Compound, Space group, Functional, r2SCAN Reuss-averaged bulk modulus at 300 K [GPa]
MgWN2, P63/mmc, "r2SCAN, Reuss's bound at 300 K", 267.9
cubic Ac4Al3CrO12, #229, "r2SCAN, Reuss's bound at 300 K", 192.1
Ta2Co2GaSb, I-42d, "r2SCAN+rVV10, Reuss's bound at 300 K", 188.1
alpha-zirconium monosilicide, -, "r2SCAN, Reuss's bound at 300 K", 143.9